With DFT-r2SCAN, we obtain for the Mössbauer hyperfine parameters of 197Au in petzite (Ag3AuTe2) an Au quadrupole splitting of -4.03 mm/s, a principal component of the electric field gradient at the gold site of -38.0 ×10²¹ V/m² and an Au quadrupolar asymmetry parameter ηQ of 0.00.
Calculations on orthorhombic Na3Eu(CO3)3 (space group No. 40) with DFT-r2SCAN yield an RMS atomic displacement (Na, a axis, 298 K) of 0.136 Å, a root mean square displacement (RMSD) of Na along the crystallographic b axis at 298 K of 0.104 Å, a 298 K rms displacement ⟨u_c²⟩^(1/2) of sodium atoms of 0.132 Å, an RMS atomic displacement (Eu, a axis, 298 K) of 0.079 Å, a root mean square displacement (RMSD) of Eu along the crystallographic b axis at 298 K of 0.073 Å and a 298 K rms displacement ⟨u_c²⟩^(1/2) of europium atoms of 0.080 Å.
With HSE06+SOC, we obtain for the AlPSb (Sb content 25%)/AlGaAs (Al content 75%) heterojunction, coherently strained to (001)-oriented GaAs (remark: the electron barrier from the first layer into the second and hole barrier from the first layer into the second missed their lab checks) a conduction-band edge of Al0.75Ga0.25As above that of AlP0.75Sb0.25 of 0.339 eV.
With r²SCAN+SOC, we obtain for monoclinic La2Co3Ru (space group No. 8) a MAE/V of 0.27 MJ/m³ and a magnetocrystalline anisotropy energy of 0.060 meV per magnetic atom.
Calculations on delafossite SmCuO2 with GW (G0W0@r²SCAN) (remark: 4f levels left out) yield a calculated energy band gap of 4.09 eV.
With DFT-r2SCAN, we obtain for PdPtAg2 (space group R3m) a principal component of the electric field gradient at the platinum site of -3.01 ×10²¹ V/m² and a Pt quadrupolar asymmetry parameter ηQ of 0.00.
Calculations on Mn on Y's site in Ba2Y2O5 (space group C2/m) with r²SCAN with HSE06 band edges (remark: further charges may be stable) yield a (+2/+1) level relative to the valence band maximum of 1.16 eV and a (+2/+1) level's depth below the conduction band minimum of 3.19 eV.
With r²SCAN+rVV10, we obtain for the Mössbauer hyperfine parameters of 189Os in trigonal CsAgOsBr6 (space group No. 149) an Os quadrupole coupling constant of -24.47 mm/s, a principal component of the electric field gradient at the osmium site of -34.4 ×10²¹ V/m² and an Os quadrupolar asymmetry parameter ηQ of 0.00.
Calculations on triclinic BaCo(SO4)2 (space group No. 2) (calculated at 300 K) with r²SCAN+U yield a four-phonon scattering as a percentage of all scattering of heat-carrying phonons of 9 and a coherence contribution to lattice thermal conductivity in percent of 20.
Calculations on Cs2RbMnH6 (space group I4/mmm) with DFT-r2SCAN yield a Mn–H nearest-neighbor distance of 1.71 Å, a Rb–H nearest-neighbor distance of 2.76 Å and a Cs–H nearest-neighbor distance of 3.19 Å.
With DFT-r2SCAN, we obtain for a neutral aluminum vacancy defect in Heusler Co2TaAl (in the aluminum-rich limit) (remark: ends as Co on Al's site beside a vacancy of Co) an E_f of 3.57 eV.
With r²SCAN+SOC, we obtain for tetragonal Mn2Co2IrPtGa2 (space group No. 115) a MAE/V of -1.04 MJ/m³ and a magnetocrystalline anisotropy energy of -0.17 meV per magnetic atom.
With DFT-r2SCAN, we obtain for Ba6IrAg2Au (space group P21/c) a principal component of the electric field gradient at the gold site of -4.33 ×10²¹ V/m², an Au quadrupolar asymmetry parameter ηQ of 1, a magnitude of e²qQ/h at the Au site of 57.3 MHz and a highest-frequency Au NQR line of 33.1 MHz.
With HSE06+SOC, we obtain for hole transport in monoclinic lithium triniobate (space group No. 14) a peak τ-scaled power factor σS²/τ at 300 K of 6.3 ×10¹⁰ W/(m K² s) and a peak τ-scaled power factor σS²/τ at 600 K of 8.0 ×10¹⁰ W/(m K² s).
With r²SCAN with HSE06 band edges, we obtain for a substitutional molybdenum impurity at the vanadium site in zircon lutetium orthovanadate (growth conditions giving the lowest defect formation energy) (remark: further charges may be stable) a charge-state +1 formation energy (EF at the VB maximum) of -3.08 eV and a charge-state 0 formation energy (EF at the VB maximum) of 0.51 eV.
With r²SCAN+SOC, we obtain for orthorhombic Ca2CoRhN2 (space group No. 47) a MAE/V of 0.20 MJ/m³ and a magnetocrystalline anisotropy energy of 0.12 meV per magnetic atom.
With DFT-r2SCAN, we obtain for hexagonal SmCdTl (space group No. 194) an energy above the convex hull of 58 meV/atom and a spin-orbit-corrected formation energy per atom of -0.433 eV atom⁻¹.
Calculations on the Mössbauer hyperfine parameters of 197Au in tetragonal Pd9AuSb2 (space group No. 123) with DFT-r2SCAN yield an Au quadrupole splitting of 0.19 mm/s, a principal component of the electric field gradient at the gold site of 1.82 ×10²¹ V/m² and an Au quadrupolar asymmetry parameter ηQ of 0.00.
Calculations on GdBi2O4F (space group P4/mmm) with r²SCAN+SOC yield a gadolinium orbital moment m_orb for S ∥ c of 0.016 Bohr magnetons and a m_orb(Gd) for M ∥ [110] of 0.016 Bohr magnetons.
Calculations on monoclinic Sr3Ce2PaN6 (space group No. 12) with DFT-HSE06 yield a largest magnitude of the magnetisation integrated over one Ce-centred atomic sphere of 0.90 Bohr magnetons.
Calculations on monoclinic AgIrBr4 (space group No. 12) with r²SCAN+rVV10 yield a principal component of the electric field gradient at the iridium site of -16.0 ×10²¹ V/m², an Ir quadrupolar asymmetry parameter ηQ of 0.33, a magnitude of e²qQ/h at the Ir site of 315 MHz and a highest-frequency Ir NQR line of 161 MHz.
With DFT-r2SCAN, we obtain for a-Ti0.9La0.1O1.95 deposited on 4H-SiC (remark: a learned potential made the glass) a ρ (insulator) of 3.689 g/cm^3 and an ion-clamped dielectric constant of the insulator of 4.467.
Calculations on tetragonal Ca2AuZn4Ga3 (space group No. 115) with DFT-r2SCAN yield a magnitude of e²qQ/h at the Au site of 46.3 MHz and a highest-frequency Au NQR line of 23.1 MHz.
With DFT-HSE06, we obtain for a substitutional oxygen impurity at the arsenic site in trigonal SrZn2As2 (space group No. 164) a (+1/−1) level relative to the valence band maximum of 0.61 eV, a (+1/−1) level's depth below the conduction band minimum of 0.54 eV, a (−1/−2) level relative to the valence band maximum of 1.06 eV and a (−1/−2) level's depth below the conduction band minimum of 0.09 eV.
With r²SCAN with HSE06 band edges, we obtain for V vacancy in LaVO4 (space group P21/c) a number of unpaired spins in charge state +3 of 2.
Calculations on rhombohedral Mg4IrAu2 (space group No. 166) with DFT-r2SCAN yield a principal component of the electric field gradient at the iridium site of -3.89 ×10²¹ V/m², an Ir quadrupolar asymmetry parameter ηQ of 0.00, a magnitude of e²qQ/h at the Ir site of 76.7 MHz, a highest-frequency Ir NQR line of 38.3 MHz, a principal component of the electric field gradient at the gold site of -5.42 ×10²¹ V/m² and an Au quadrupolar asymmetry parameter ηQ of 0.00.
Calculations on triclinic V9S8 (space group No. 1) with DFT-r2SCAN yield a Curie-Weiss temperature θCW of -1670 K, a magnon bandwidth of 593 meV, a maximum magnon velocity of 76 km s⁻¹ and a spin-wave velocity along the slowest direction of 45 km s⁻¹.
With DFT-HSE06, we obtain for trigonal InGeIrO6 (space group No. 163) a calculated energy band gap of 0.95 eV.
Calculations on tetragonal Ba2SrCaAu (space group No. 123) with DFT-r2SCAN yield a principal component of the electric field gradient at the gold site of -12.2 ×10²¹ V/m², an Au quadrupolar asymmetry parameter ηQ of 0.00 and a magnitude of e²qQ/h at the Au site of 162 MHz.
Calculations on a film of PbSe(111) on Cu2HgSiS4(010) with r²SCAN+rVV10 with HSE06 band edges (remark: this method missed its lab check) yield a conduction-band edge of PbSe above that of Cu2HgSiS4 of 0.10 eV.
Calculations on melt-quenched amorphous Si23.3La12O64.7 with r²SCAN+U with HSE06's shift (remark: a learned potential made the glass) yield a calculated Tauc band gap of 6.449 eV and a n (λ = 633 nm) of 1.703.
With r²SCAN+U, we obtain for rhombohedral K2TlNi3F12 (space group No. 166) a principal component of the electric field gradient at the thallium site of 27.2 ×10²¹ V/m².